HgCdO2 (100) (C2/m) on top of Si (111) (Fd-3m); r²SCAN+rVV10; work of separation per unit area: 2.77 J/m^2; shortest interfacial contact distance: 1.63 Å; interfacial dipole: 0.242 eV
BaSe (100) (Fm-3m) on top of ScNiSb (110) (F-43m); r²SCAN+rVV10; work of separation per unit area: 0.724 J/m^2; shortest interfacial contact distance: 2.47 Å; interfacial dipole: -1.83 eV
NaF (100) (Fm-3m) on top of PdS (101) (P4_2/m), coincidence cell 2; r²SCAN+rVV10; work of separation per unit area: 0.384 J/m^2; shortest interfacial contact distance: 2.17 Å; interfacial dipole: -0.994 eV
P-6m2 NbN(10-10) on Pm-3m KTaO3(100); r²SCAN+rVV10 (remark: this method failed a lab check: work of separation); work of separation per unit area: 0.784 J/m^2